First-principles data

We ran PET-OMAD-S (machine-learned potential) on ScZr$_{4}$ (I4/m, no. 87) and found that its bulk modulus is 74 GPa.

When HfGaAs (P4/nmm, no. 129) is calculated with HSE, the calculated band gap is 0.00 eV.